DFT results

[r2SCAN+D3(BJ)-ATM] orthorhombic ordered Mg0.6Cd0.4O(010) (space group Immm, No. 71), 8.9 Å thick film: VBM depth below vacuum = 5.21 eV
[GGA-PBE] CsCl-type cobalt aluminide: mean density of states in a window of roughly ±0.2 eV centred on EF = 0.409 states/eV per atom
[PET-OMAD-S (machine-learned potential)] fcc ruthenium(111), 19.8 Å thick film: surface energy per unit area = 2.47 J m-2
[LAK] Hf3ZrN2 (space group Amm2): mean density of states in a window of roughly ±0.4 eV centred on EF = 0.381 states/eV per atom
[PET-OMat-S (machine-learned potential)] monoclinic FeCo2Pt(010) (space group C2/m, No. 12), 6.4 Å thick film: surface energy per unit area = 2.24 J m-2
[r2SCAN+rVV10] monoclinic PtNiAl2(100) (space group P2_1, No. 4), 4.7 Å thick film (remark: doubtful: it includes the strain energy of another functional's geometry): surface energy per unit area = 1.92 J m-2
[GGA-PBE] hexagonal Zr5SiSb3 (space group P6_3/mcm, No. 193), Sn-for-Sb substitution, doped with 8.33% tin: mean density of states in a window of roughly ±0.4 eV centred on EF = 0.432 states/eV per atom
[GGA-PBEsol] orthorhombic TaWSi4 (space group Cmmm, No. 65), Ti-for-Ta substitution, 1 in every 6 substituted: ΔE_sub = -0.17 eV
[GGA-PBEsol] LaSbTe (space group P4/nmm), (100) surface, 8.8 Å film: VBM depth below vacuum = 4.34 eV
[PET-OMAD-S (machine-learned potential)] monoclinic PbZnS2(010) (space group Cm, No. 8), 7.6 Å thick film (remark: doubtful: the cells may differ in a second way, such as a distortion that only some of them made, so their differences needn't come from the stated change): surface energy per unit area = -0.02 J m-2
[rigid-ion Morse (force field)] beta-pentalithium aluminate(010), 12.8 Å thick film: surface energy per unit area = 1.02 J m-2
[GGA-PBE] trigonal ordered Ga0.375Al0.625As (space group P3m1, No. 156), neutral antisite Ga on the Al sublattice (site 5 of 5), supercell size: 48 atoms: average outward displacement of the defect's nearest neighbors = 0.008 angstrom, maximum change in position of a host atom = 0.014 angstrom
[GGA-PBE] cubic iron (Fe) (space group Fm-3m, No. 225), (110) face, 9.6 Å thick film (remark: doubtful): computed band-gap energy = 0.00 eV; vs expt.: bulk Fe (Im-3m): band gap = 0 eV (a metal, no gap)
[HSE03] rhombohedral ordered WS1.5Se0.5 (space group R3m, No. 160), Cl-for-S substitution (site 1 of 3), 1 in every 12 substituted: computed maximum gap around the Fermi energy = 0.560 eV, computed E_LUMO − E_HOMO = 0.000 eV, net μ_spin per cell = 1 μ_B, maximum site-projected spin moment = 0.266 μ_B
[r²SCAN] tetragonal ordered Sn0.25Si0.25Ge0.5 (space group P-4m2, No. 115): ρ_calc = 4.899 g/cc, average nearest-neighbor distance ⟨dNN⟩ = 2.485 angstrom, average bond length from Si to its 4 closest atoms = 2.444 angstrom, average bond length from Sn to its 4 closest atoms = 2.609 angstrom
[GGA-PBEsol] orthorhombic TiGeO4 (space group Cmmm, No. 65), N-for-O substitution (next to 2 Ge and 1 Ti), doped with 12.5% nitrogen: net μ_spin per cell = 1 μ_B, maximum site-projected spin moment = 0.568 μ_B
[r²SCAN] zinc-blende indium arsenide(110), 8.8 Å thick film (remark: doubtful: it includes the strain energy of another functional's geometry): surface energy per unit area = 0.56 J m-2; vs expt.: surface energy = 0.43 J/m² (single crystal, (110) face, indentation)
[GGA-PBEsol] trigonal In2NAs (space group P3m1, No. 156): mean density of states in a window of roughly ±0.2 eV centred on EF = 0.190 states/eV per atom, avg. Fermi velocity vF = 3.879 10⁵ m/s
[DFT-LDA] rhombohedral MoSeTe (space group R3m, No. 160): harmonic mean of the directional hole effective masses = 1.104 m0
[GGA-PBE] rock-salt HfC (space group Fm-3m), Sc substituting for Hf, 1 in 16 (remark: doubtful: it includes the strain energy of another functional's geometry): ΔE_sub = 1.10 eV
[LAK] monoclinic Ga3Al3As3Bi2Sb(010) (space group Cm, No. 8), 19.2 Å thick film (remark: doubtful: it includes the strain energy of another functional's geometry): surface energy per unit area = 0.45 J m-2
[WC] trigonal Al6As5P (space group P31m, No. 157): computed band-gap energy = 1.72 eV
[GGA-PBE] Ga3Al3P5As (space group P1), Pb substituting for Al (next to 2 As and 2 P), 1 in 6: lattice parameter along the a axis = 3.970 angstrom, unit-cell parameter b = 6.840 angstrom, c-axis length = 10.49 angstrom, mean dopant–neighbour distance over the 4 closest atoms = 2.690 angstrom, ΔV/V (per-atom volumes) = 3.532 %
[GGA-PBEsol] ZrMoTe8 (space group P422), (100) surface, 19.4 Å film: surface energy per unit area = 0.25 J m-2
[MACE-MPA-0 (machine-learned potential)] trigonal CoCuAl3 (space group P3m1, No. 156): elastic constant C44 = 77.42 GPa, VRH Poisson's ratio = 0.253, aggregate compressional wave velocity VP = 7.108 km/s, vt (polycrystal) = 4.090 km/s, Debye temperature from elastic wave velocities = 559.6 K
[PET-OMat-S (machine-learned potential)] rhombohedral K3NbSe4 (space group R3c, No. 161): incompressibility = 14 GPa
[PET-OMat-S (machine-learned potential)] cubic Co3RuSi8 (space group Pm-3m, No. 221): Hill shear modulus = 65.36 GPa, polycrystalline Young's modulus (Hill) = 174.2 GPa, elastic constant C11 = 233.1 GPa, elastic constant C12 = 143.0 GPa, elastic constant C44 = 83.90 GPa, highest Γ-point phonon frequency of the simulation cell = 393.3 cm⁻¹
[GGA-PBEsol] hexagonal ZrTaB4 (space group P6/mmm, No. 191), neutral interstitial O, supercell size: 24 atoms: mean density of states in a window of roughly ±0.4 eV centred on EF = 0.209 states/eV per atom
[r²SCAN] rhombohedral ordered In0.8Ga0.2Sb(11-20) (space group R3m, No. 160), 4.6 Å thick film: CBM depth below vacuum = 3.79 eV
[GGA-PBE] Ag2ZnSiSe4 (space group I-4), (100) surface, 9.0 Å film: computed smallest valence-to-conduction band gap at the same k-point = 1.546 eV
[optB86b-vdW] monoclinic Ba3Zn2As4(010) (space group C2/m, No. 12), 9.0 Å thick film: VBM depth below vacuum = 3.24 eV
[PBE+D3(BJ)] monoclinic WMoS3Se (space group Cm, No. 8), 2D form, thickness 1 layer (remark: doubtful): CBM depth below vacuum = 4.08 eV